Simulation summary

1. amorphous ternary oxide containing indium and zinc in a mole ratio of 1 to 3, Zn atom (bonded to 4 O; 2.77 Å from the defect) at interstitial H (charge -1; as a hydroxyl; nearest metals Zn at 2.3 Å, Zn at 2.4 Å, In at 2.7 Å, Zn at 2.7 Å and Zn at 2.8 Å): LAK on r²SCAN geometries (remark: such values missed their lab check; a learned potential made the glass; it may ionize in a larger cell; metals trap two of the electrons, and in HSE06 such forms are almost never as stable as charge +1) C_Q(⁶⁷Zn) 27.4 MHz
2. InGaZnO4 with an amorphous structure, Zn atom (bonded to 4 O; 3.42 Å from the defect) at interstitial H (charge +1; as a hydroxyl; nearest metals In at 2.6 Å, In at 2.7 Å, Ga at 3.0 Å, Ga at 3.0 Å and Zn at 3.4 Å): LAK on r²SCAN geometries (remark: such values missed their lab check; a learned potential made the glass) C_Q(⁶⁷Zn) 25.2 MHz
3. amorphous ternary oxide containing gallium and zinc in a mole ratio of 1 to 5, Zn atom (bonded to 4 O at 1.90 to 2.10 Å), quenched sample no. 1, free of defects: r2SCAN (remark: such values missed their lab check; a learned potential made the glass) C_Q(⁶⁷Zn) 37.9 MHz, η (EFG) 0.52
4. amorphous indium gallium zinc oxide with an atomic ratio of In:Ga:Zn = 1:1:4, Zn atom (bonded to 4 O at 1.95 to 2.04 Å), quenched sample no. 3, free of defects: LAK on r²SCAN geometries (remark: such values missed their lab check; a learned potential made the glass) C_Q(⁶⁷Zn) -17.3 MHz
5. amorphous indium gallium zinc oxide with an atomic ratio of In:Ga:Zn = 2:1:1, Zn atom (bonded to 4 O; 3.72 Å from the defect) at interstitial H (charge -1; as a hydroxyl; nearest metals Ga at 2.4 Å, Ga at 2.7 Å, In at 2.7 Å, Ga at 2.8 Å and Ga at 3.1 Å): r2SCAN (remark: such values missed their lab check; a learned potential made the glass; the structure isn't a minimum in HSE06; it may ionize in a larger cell; metals trap two of the electrons, and in HSE06 such forms are almost never as stable as charge +1) C_Q(⁶⁷Zn) -14.3 MHz, η (EFG) 0.20
6. amorphous In-Ga-Zn oxide (In:Ga:Zn = 3:1:2), Zn atom (bonded to 4 O at 1.94 to 2.01 Å), defect-free, quenched sample 2: HSE06 on r²SCAN geometries (remark: such values missed their lab check; a learned potential made the glass) C_Q(⁶⁷Zn) 14.1 MHz
7. amorphous ternary oxide containing gallium and zinc in a mole ratio of 2 to 1, Zn atom (bonded to 4 O; 2.79 Å from the defect) at interstitial H (charge -1; as a hydroxyl; nearest metals Zn at 2.4 Å, Zn at 2.5 Å, Zn at 2.6 Å, Zn at 2.8 Å and Ga at 2.8 Å): HSE06 on r²SCAN geometries (remark: such values missed their lab check; a learned potential made the glass; metals trap two of the electrons, and in HSE06 such forms are almost never as stable as charge +1; includes a lasting rearrangement of the glass) C_Q(⁶⁷Zn) 12.2 MHz
8. amorphous indium gallium zinc oxide with an atomic ratio of In:Ga:Zn = 1:1:2, Zn atom (bonded to 4 O; 3.69 Å from the defect) at an O vacancy (charge 0; the missing O was bonded to 3 In and 1 Zn; nearest metals In at 1.8 Å, Zn at 1.8 Å, In at 2.2 Å, In at 2.9 Å and Zn at 3.7 Å): LAK on r²SCAN geometries (remark: such values missed their lab check; a learned potential made the glass) C_Q(⁶⁷Zn) -36.5 MHz
9. amorphous ternary oxide containing indium and zinc in a mole ratio of 1 to 2, Zn atom (bonded to 4 O; 2.35 Å from the defect) at interstitial H (charge +1; as a hydroxyl; nearest metals Zn at 2.3 Å, Zn at 2.4 Å, In at 2.4 Å, Zn at 2.4 Å and In at 2.8 Å): r2SCAN (remark: such values missed their lab check; a learned potential made the glass) C_Q(⁶⁷Zn) 23.6 MHz, η (EFG) 0.32
10. amorphous In-Zn oxide (In:Zn = 1:1), Zn atom (neighbours O at 1.82, 1.85 and 1.91 Å; nearest metal Zn at 2.94 Å; 3.29 Å from the defect) at an O vacancy (charge +2; the missing O was bonded to 3 In and 1 Zn; nearest metals Zn at 2.1 Å, In at 2.4 Å, In at 2.6 Å, In at 2.7 Å and Zn at 2.8 Å): HSE06 on r²SCAN geometries (remark: such values missed their lab check; a learned potential made the glass) C_Q(⁶⁷Zn) 56.1 MHz, η (EFG) 0.53
11. amorphous indium gallium zinc oxide with an atomic ratio of In:Ga:Zn = 1:3:6, Zn atom (bonded to 4 O; 3.29 Å from the defect) at an O vacancy holding one H (charge +1; as H on metal; the missing O was bonded to 1 Ga and 3 Zn; nearest metals Ga at 1.7 Å, Zn at 2.1 Å, Zn at 2.4 Å, Zn at 2.8 Å and Zn at 3.3 Å): LAK on r²SCAN geometries (remark: such values missed their lab check; a learned potential made the glass) C_Q(⁶⁷Zn) 35.0 MHz